Calculated properties

[r²SCAN on HSE06 geometries] InGaZnO4 [P2/m], N on O's site next to N on O's site, Ga and Zn ordered in rows, charge +3, spin 1/2, on the O site with 2 Ga and 2 Zn at a mean 1.99 Å and the O site with 1 Ga and 3 In at a mean 2.15 Å, about Cs symmetry, nucleus: Zn with 3 O at 1.92 to 1.94 Å, 3.22 Å from the atom with the most spin, mean of 2 alike: zinc-67 nuclear quadrupole coupling constant (NQCC) = 47.0 MHz, spin density integrated over the atom's Voronoi cell = 0.018 electrons
[ωB97X-D3(BJ)] gas-phase reaction Hf(N(CH3)2)3Cp + Si(OH)(NH2)3 → Hf(OSi(NH2)3)(N(CH3)2)3 + CpH, second reactant: a molecular model of a silanol on nitride; surface modeled: silicon nitride (remark: the new group bends back onto the metal, which a surface may not allow): 298 K reaction entropy at 1 bar = -9.9 J/(mol K), change in zero-point energy on reaction = -1.7 kJ/mol